DFT results

We ran r²SCAN+rVV10 on the reaction Al-N + NH3 → Al-NH2 + H-N of one molecule with one Al-N bond in amorphous Al3O3N (mean over 2 typical bonds) (remark: barely checked against measurements; a learned potential made the glass; probably about 0.2 eV too low, to judge by coupled cluster on molecules; the search is unsure in glasses with a metal; the molecule may have easier ways to react; at some sites the attacked bond doesn't fully break; at some sites it includes a lasting rearrangement of the glass) and found that its transition-state energy relative to the gas-phase molecule and pristine glass is 3.39 eV. When a substitutional lanthanum atom in Zr in P6_3/mmc, no. 194 is calculated with r2SCAN meta-GGA (remark: not checked against measurements), the heat of solution of La from bulk lanthanum is 0.78 eV.